Computed values

gaseous Si(O)HBr⁺, doublet, cation of: bromohydridooxosilicon
functional: ωB97X-D3(BJ)
remark: the ion is at best metastable
E_ZPE: 0.328 eV

gas-phase dissociative ionization e⁻ + W(SiMe3)F5 → WF5⁺ + SiMe3 + 2 e⁻
functional: r2SCAN-D4//ωB97X-D3(BJ)
remark: not checked against measurements
thermodynamic threshold energy at 0 K: 10.73 eV